Computed values

formula & space group & case & method & nearest-neighbour distance d$_{NN}$ of Ni (neighbour: Se), charge +1 [angstrom] & off-center displacement of Ni (charge state +1) [angstrom] & nearest-neighbour distance d$_{NN}$ of Ni (neighbour: Se), charge 0 [angstrom] & off-center displacement of Ni (charge state 0) [angstrom] & nearest-neighbour distance d$_{NN}$ of Ni (neighbour: Se), charge -1 [angstrom] & off-center displacement of Ni (charge state -1) [angstrom] \\
\hline
ordered Mg$_{0.5}$Zn$_{0.5}$Se & P-4m2, No. 115 & Ni$_\text{Zn}$, alloy with ordered site occupancies & r2SCAN+rVV10 & 2.37 & 0.01 & 2.41 & 0.15 & 2.40 & 0.09 \\